Calculated properties

We ran r²SCAN on the (110) surface of Rb2SnO3 (Cmcm) and found that its specific surface energy is 0.4 J m⁻².